ωB97X-D3(BJ) run on gas-phase ligand exchange Co(Me-amd)2 + AlCl3 → Co(Me-amd)Cl + Al(Me-amd)Cl2, Me-amd: N,N'-dimethylacetamidinate finished: r(Co–Cl) for the bond formed in the first product = 2.15 Å, Mayer bond order (MBO) of the newly formed Co–Cl bond in the first product = 1.01, partial atomic charge (Hirshfeld) on Co in product 1 = 0.39 e, Al–N internuclear separation for the new bond in the second-listed product = 1.90 Å, Al-N Mayer BO (bond formed, product 2) = 1.46, charge on the aluminum centre in the second product by Hirshfeld partitioning = 0.46 e
RPBE on r2SCAN geometries run on fluorinated α-Al2O3(0001), with 15.3 bridging F per nm², recoil ejection of Al from the surface, kick along the outward normal to the Al atom, which has 6 Al-O bonds to the surface and lies 2.89 Å below the highest atom, 1.37 nm² cell at 0 K (remark: not checked against measurements) finished: energy cost of removing a neutral aluminum atom with all atomic positions fixed = 15.77 eV
binary-encounter-Bethe (BEB) theory on G0W0 levels//ωB97X-D3(BJ) run on gaseous BHI, name: hydridoiodoboron (remark: not checked against measurements) finished: electron-impact ionization rate constant (Maxwellian EEDF, T_e = 2 eV) = 4.2e-16 m³/s, electron-impact ionization rate constant (Maxwellian EEDF, T_e = 3 eV) = 2.9e-15 m³/s, electron-impact ionization rate constant (Maxwellian EEDF, T_e = 5 eV) = 1.6e-14 m³/s, electron-impact ionization rate constant (Maxwellian EEDF, T_e = 10 eV) = 7e-14 m³/s
RPBE run on migration of Al along a Σ3 [1-10](112) symmetric tilt grain boundary in fcc-Ir (remark: the same calculation in r2SCAN missed its lab check; may depend on the cell's width) finished: activation energy in the easiest direction minus the bulk value = -1.17 eV, activation energy in the easiest direction minus the bulk value, plus the segregation energy = -1.26 eV